Calculated properties

r2SCAN+rVV10 with HSE06 band edges run on film of cubic K2Se (111) on rhombohedral GaGeTe (0001) finished: valence offset (film less substrate) = 0.19 eV, conduction offset (film less substrate) = 2.34 eV
r2SCAN with hybrid band edges run on Al2Sn2O7/3C-SiC heterojunction (remark: a learned potential made the glass; this method failed its lab check) finished: electron barrier = -0.317 eV, hole barrier = 2.433 eV
r2SCAN+rVV10 with HSE06 band edges run on Fm-3m ScSe(100) on P-4m2 InGaSb2(001) [zincblende (100)] (remark: this method failed a lab check: a barrier's change between two metals on one substrate) finished: electron barrier = -0.03 eV, hole barrier = 0.15 eV
r²SCAN run on HfSiO4 covered by crystalline TcW, with 4.5 interfacial O atoms per nm² (remark: a learned potential made the glass) finished: work function of the parted electrode = 5.181 eV, unrelaxed work of separation = 1.355 J/m²
HSE06 + spin-orbit coupling run on ZnSe0.75S0.25/Mg0.875Zn0.125S heterojunction, strained to GaAs (001) finished: electron barrier from the first layer into the second = 0.450 eV, hole barrier from the first layer into the second = 1.379 eV, calculated first layer's gap = 2.423 eV, calculated second layer's gap = 4.251 eV
r2SCAN+rVV10 with HSE06 band edges run on Fm-3m TiC(100) on P63cm YInO3(10-10) (remark: this method failed a lab check: a barrier's change between two metals on one substrate) finished: electron barrier = 0.98 eV, hole barrier = 2.59 eV
r2SCAN+rVV10 run on film of cubic MgPd (110) on orthorhombic P2O5 (100) finished: shortest distance across = 2.18 Å, interface dipole = 0.37 eV
dielectric-dependent PBE0 run on Be0.9La0.1O1.05/GaN heterojunction (remark: a learned potential made the glass) finished: calculated insulator gap = 7.508 eV